DFT results

DFT-r2SCAN gives Cd$_{3}$MgSeTe$_{3}$ in Pm (in the unit cell of MgCd$_{3}$STe$_{3}$) a lowest zone-center optical phonon frequency (negative if imaginary) of 26.20 cm⁻¹.

MACE-MPA-0 (machine-learned potential) predicts that AlNbW in Fmm2 has a lowest zone-center optical phonon frequency (negative if imaginary) of 70.53 cm⁻¹.

DFT-HSE06 predicts that IrNb$_{3}$ in Pm$\bar{3}$n has a lowest zone-center optical phonon frequency (negative if imaginary) of 122.8 cm⁻¹.

DFT-PBEsol predicts that MgSn$_{2}$Te$_{3}$ in P$\bar{3}$m1 has a lowest zone-center optical phonon frequency (negative if imaginary) of 55.81 cm⁻¹.